Simulation summary

We ran DFT (LDA) on substitutional La on the Ca site (LaCa) (8-fold site) in orthorhombic Ca3C3Cl2 (space group Cmcm) (1/12 substitution) and found that its calculated width of the largest electronic gap close to EF is 0.969 eV and its calculated HOMO-LUMO gap is 0.000 eV.